DFT results

## CdHgS2 in P3m1
Stillinger-Weber (force field) results
volume: 25 Å³ per atom

## Rh2Ir3Pt3 in C222
r2SCAN+SOC results
volume: 14 Å³ per atom